Computed values

rVV10+SOC run on MnCoSe2 (P-4m2) (remark: doubtful) finished: theoretical bandgap = 0.00 eV
HISS run on ScRhAu2 (P4/mmm) finished: V/N = 16.4 Å³/atom
r²SCAN run on SrTa2S5O (Cm) finished: V/N = 22.4 Å³/atom
PET-MAD-S 1.6 (machine-learned potential) run on ordered Ga0.5Al0.5P (P-4m2), at 1.5 GPa finished: V/N = 20.0 Å³/atom
PBEsol run on Y2AsTe (R-3m) finished: min. optical phonon freq. at Γ (imag. as negative) = 123.9 1/cm, e-ph resistivity at 300 K (I ∥ ab) = 18.61 μΩ-cm, c-axis electron-phonon resistivity at 300 K = 34.60 μΩ-cm, e-ph coupling constant = 0.279, electronic mean free path ℓ at 300 K = 9.169 nm
r²SCAN run on bct Si (I4/mmm), under uniaxial strain of -0.75% in the [001] direction finished: mean lateral strain ε_lat = 0.162 %
r²SCAN run on Au2In3Sn (R3m) finished: intrinsic resistivity at 300 K = 11.7 μΩ-cm
r²SCAN run on Fe8B3C (P422) (remark: doubtful) finished: V/N = 9.1 Å³/atom
r2SCAN+rVV10 run on ordered Sn0.75Si0.25O2 (Immm) finished: reciprocal of the direction-averaged inverse hole effective mass = 1.392 m0
PBEsol+DMFT run on AgCuO2 (C2/m) finished: maximum PM-phase persistent d-shell moment = 0.207 μB, largest instantaneous d-shell magnetic moment = 0.796 μB, m*/m_band = 1.365
r²SCAN run on SrAl2Te4 (I422), -1.5% biaxial strain in the (001) plane finished: theoretical smallest direct gap = 1.967 eV
PBEsol+SOC run on CrAu5 (Cmmm) finished: theoretical bandgap = 0.00 eV
PBEsol run on Tl2Ti2O7 (C2/m) finished: heat of formation = -1.98 eV per atom
PET-OMat-S (machine-learned potential) run on YInSc2Te2 (P4mm) finished: V/N = 26.8 Å³/atom
HISS+SOC run on GaAl3N3As (P3m1), in the unit cell of GaAl3N3Sb finished: density of states N(E) averaged over approximately E_F ± 0.2 eV = 0.078 states/eV per atom
PBEsol+U run on GdVO4 (P4/nbm), -2% uniaxial strain along [110] finished: maximum local spin moment = 6.848 μB
PBEsol run on Al3Sb2As (Cm) finished: theoretical bandgap = 0.55 eV
HSE06 run on FrCs3I4 (Cmmm), in the unit cell of FrCs3Br4 finished: theoretical smallest direct gap = 5.163 eV
rVV10 run on InCl2Br (C2/m), [010]–[001] shear strain: +3% (remark: without LO-TO splitting) finished: highest-frequency Γ mode without LO–TO splitting = 264 1/cm
r2SCAN+SOC run on CaRhN (P4_2/mmc) finished: density of states N(E) averaged over approximately E_F ± 0.2 eV = 0.427 states/eV per atom
HSE06 run on Pb3ZnSeTe3 (Amm2) finished: theoretical smallest direct gap = 1.186 eV
r²SCAN run on MgGaAlS3Te (P1) finished: V/N = 24.8 Å³/atom
MACE-MPA-0 (machine-learned potential) run on PtCo2Si2 (P4/mbm) finished: heat of formation = -0.48 eV per atom
revM06 run on ordered Cd0.8Hg0.2S (R3m) finished: theoretical bandgap = 2.93 eV